First-principles data

Within DFT-r2SCAN, monoclinic AgZnGaS3 (Cm, no. 8) (calculated at 300 K) is found to have a median heat-carrier MFP of 94 nm, a median phonon group velocity (heat-carrying modes) of 2.2 km/s and a median τph (heat carriers) of 39 ps.
trigonal Pd3As2S8 (P-3m1, no. 164) (calculated at 600 K) was studied in r²SCAN+rVV10, where its κL along a in a single 100 nm grain equals 0.90 W/m·K, its lattice thermal conductivity along the b axis within a single 100 nm grain equals 0.90 W/m·K and its c-axis κph within one 100 nm crystallite equals 0.74 W/m·K.
Within PBEsol + SOC, tetragonal La2Au3GaAl4 (P-4m2, no. 115) is found to have a ⟨v_F²⟩^(1/2) of 0.61 ×10⁶ m/s, a ħω_ln of 11 meV, a coupling-weighted RMS phonon energy of 18 meV, an EPC constant λ × second moment of the phonon energy ⟨ω²⟩ of 120 meV², a median phonon energy weighted by α²F(ω)/ω of 11 meV and a maximum phonon energy of 40 meV.
Within DFT-r2SCAN, the inner-shell 3d electrons of Se atoms in β-indium(II) selenide (reference: 2H-NbSe2, in space group 194) is found to have a BE relative to the VBM of 53.80 eV, a core-level binding energy shift of 0.70 eV, a core-level shift in the initial-state approximation of 0.19 eV and a screening contribution to the core-level shift of 0.52 eV.
L21 Cu2MnSn was studied in DFT-r2SCAN, where its net magnetization equals 0.81 T and its spin polarisation P(EF) equals -21 %. In experiments on it, the saturation moment per atom is 1.03 μB (L2_1).
Within DFT-r2SCAN, Ag2InF6 (P42/mnm) is found to have a calculated band gap Eg of 0.0 eV.
Within DFT-r2SCAN, rhombohedral potassium metathioborate (R-3c, no. 167) is found to have a calculated minimum direct band gap of 3.06 eV.
Within DFT-HSE06, tetragonal ErBi2O4Cl (P4/mmm, no. 123) is found to have an electronic contribution to the dielectric constant of 4.84, a n of 2.20, a birefringence δ of 0.139, an electronic zero-frequency reflectivity R(0) of 0.141 and an electronic polarizability volume of 17.7 Å³ per formula unit.
Within r²SCAN + SOC, electrons in the conduction band of kiddcreekite (Cu6SnWS8) (remark: The undoped crystal's own electrons and holes change the coefficient by 10 μV/K or more up to 10¹⁸ per cm³ at 900 K, and the second set's often at heavier doping and lower temperature too. Those values hang on the gap, and on giving electrons and holes the same relaxation time. r2SCAN usually makes a gap too narrow. HSE06 gives these bands a gap of 1.60 eV) is found to have a maximum power factor divided by relaxation time at room temperature of 4.6 ×10¹⁰ W/(m K² s), a maximum power factor divided by relaxation time at 600 K of 7.3 ×10¹⁰ W/(m K² s) and a maximum power factor divided by relaxation time at 900 K of 11 ×10¹⁰ W/(m K² s).
Within r²SCAN+rVV10, cubic ordered In0.875Al0.125Sb (F-43m, no. 216) (calculated at 600 K) is found to have a median heat-carrier MFP of 100 nm, a median phonon group velocity (heat-carrying modes) of 1.9 km/s and a median τph (heat carriers) of 65 ps.
Within DFT-r2SCAN, monoclinic PbGe(PO4)2 (C2/c, no. 15) is found to have a highest polar LO phonon frequency of 1220 cm⁻¹.
BaTaV2O8 (P1) was studied in r²SCAN+U and HSE06, where its maximum longitudinal piezoelectric modulus e equals 2.59 C m⁻², its unsigned hydrostatic piezo coefficient dh equals 4.2 pC/N, its effective g33 along the optimum direction equals 153 mV m/N, its largest electromechanical coupling k_t² equals 14.6 % and its maximum e31,f equals 4.27 C m⁻².